compound  symmetry  functional  wavelength of the dip in R(λ) [nm]  reflectance at the dip [%]
Hf₆RhAl₂  P6̄2m  r2SCAN  460  49